{"compound": "orthorhombic CrThS3(1 2 1)", "space_group": "Pnma", "method": "r2SCAN+rVV10", "surface energy [J/m2]": 0.97}
{"compound": "MgGaNOF6", "space_group": "Ima2", "system": "(001) surface", "method": "r²SCAN", "remark": "may be polar", "surface energy [J/m2]": 0.58}
{"compound": "trigonal Fr3(TeO3)At(11-20)", "space_group": "P3", "method": "r²SCAN", "surface energy [J/m2]": 0.14}
{"compound": "Mn11As4Te5", "space_group": "Cmme", "system": "(001) surface", "method": "r2SCAN+rVV10", "remark": "may be polar", "surface energy [J/m2]": 0.62}
{"compound": "orthorhombic Cs2FeVS4(0 0 1)", "space_group": "F222", "method": "r2SCAN+rVV10", "remark": "perhaps lowered by a distortion", "surface energy [J/m2]": 0.24}
{"compound": "cubic CaNiPd6(1 1 0)", "space_group": "Fm-3m", "method": "r²SCAN", "remark": "perhaps lowered by a distortion", "surface energy [J/m2]": 1.23}
{"compound": "Ba4Be4Si19", "space_group": "I-43m", "system": "(211) surface", "method": "r²SCAN", "surface energy [J/m2]": 1.09}
{"compound": "Cs3(TeO3)Cl", "space_group": "P3m1", "system": "(11-21) surface", "method": "r²SCAN", "surface energy [J/m2]": 0.10}
{"compound": "YNiO3", "space_group": "Pnma", "system": "(301) surface", "method": "r²SCAN", "surface energy [J/m2]": 1.59}
{"compound": "monoclinic Hf4CrNi3As4(1 0 -1)", "space_group": "Pm", "method": "r²SCAN", "surface energy [J/m2]": 1.68}
{"compound": "hexagonal GaTi3N2(10-13)", "space_group": "P6_3/mmc", "method": "r²SCAN", "surface energy [J/m2]": 2.03}
{"compound": "Nb2W3Mo4", "space_group": "P-3m1", "system": "(20-21) surface", "method": "r²SCAN", "surface energy [J/m2]": 3.43}
{"compound": "trigonal ScW2Re2C4(01-11)", "space_group": "P-3m1", "method": "r²SCAN", "surface energy [J/m2]": 2.82}
{"compound": "monoclinic Ca2RuTcO6(0 0 1)", "space_group": "P2_1/c", "method": "r²SCAN", "surface energy [J/m2]": 1.53}
{"compound": "tetragonal Mo2MnB2(1 0 0)", "space_group": "P4/mbm", "method": "r2SCAN+rVV10", "surface energy [J/m2]": 3.53}
{"compound": "tetragonal KNi6O12(1 1 0)", "space_group": "I4/m", "method": "r²SCAN", "surface energy [J/m2]": 0.92}
{"compound": "Ni3SnN", "space_group": "Pm-3m", "system": "(111) surface, no spin", "method": "r²SCAN", "surface energy [J/m2]": 0.89}
{"compound": "tetragonal Bi2NiO6(1 0 3)", "space_group": "P4_2/mnm", "method": "r²SCAN", "surface energy [J/m2]": 0.94}
{"compound": "cubic Mo2N(1 0 0)", "space_group": "Fd-3m", "method": "r²SCAN", "surface energy [J/m2]": 2.30}
{"compound": "monoclinic CaTcSiO5(1 1 1)", "space_group": "C2/c", "method": "r²SCAN", "surface energy [J/m2]": 1.42}
{"compound": "rhombohedral Li6Cd2O2(O2)3(01-18)", "space_group": "R3m", "method": "r2SCAN+rVV10", "surface energy [J/m2]": 0.84}
{"compound": "Ta12W12Os5Au3", "space_group": "Im-3", "system": "(100) surface", "method": "r²SCAN", "surface energy [J/m2]": 2.95}
{"compound": "cubic CdPo(3 3 1)", "space_group": "F-43m", "method": "r²SCAN", "surface energy [J/m2]": 0.30}
{"compound": "orthorhombic Mn3Co(0 2 1)", "space_group": "Cmcm", "method": "r²SCAN", "surface energy [J/m2]": 1.97}
{"compound": "hexagonal Y2BiSe(10-11)", "space_group": "P6_3/mmc", "method": "r²SCAN", "surface energy [J/m2]": 0.80}
{"compound": "cubic Fe3Ni24Si5(1 0 0)", "space_group": "Pm-3m", "method": "r²SCAN", "surface energy [J/m2]": 2.50}
{"compound": "monoclinic MnFe3Al(1 2 -3)", "space_group": "P2_1/c", "method": "r²SCAN", "surface energy [J/m2]": 2.11}
{"compound": "orthorhombic Cr2Se2IBr(1 1 0)", "space_group": "Imm2", "method": "r2SCAN+rVV10", "surface energy [J/m2]": 0.37}
{"compound": "tetragonal Nb5As4(1 1 0)", "space_group": "I4/m", "method": "PBEsol", "surface energy [J/m2]": 1.04}
{"compound": "hexagonal MnFe6Ni(30-31)", "space_group": "P-6m2", "method": "r²SCAN", "surface energy [J/m2]": 2.16}
{"compound": "rhombohedral CsGeBr3", "space_group": "R3m", "system": "(11-23) surface", "method": "r2SCAN+rVV10", "surface energy [J/m2]": 0.24}
{"compound": "orthorhombic Mn3Fe4Pd(3 1 1)", "space_group": "Fmmm", "method": "r²SCAN", "surface energy [J/m2]": 1.89}